Simulation summary

rVV10 run on Mo2NbS8V (space group P-6m2) finished: theoretical density = 4.374 g cm⁻³, mean NN distance = 2.440 Å, a-axis lattice constant = 3.256 Å, unit cell dimension c = 24.48 Å, average distance from the V site to its 6 nearest neighbors = 2.394 Å
DFT-r2SCAN run on Mg2PbSSe2 (space group Cmc2_1) finished: theoretical density = 4.326 g cm⁻³, mean NN distance = 2.529 Å, a-axis lattice constant = 12.75 Å, length of lattice vector b = 8.045 Å, unit cell dimension c = 6.675 Å, average distance from the Pb site to its 4 nearest neighbors = 2.934 Å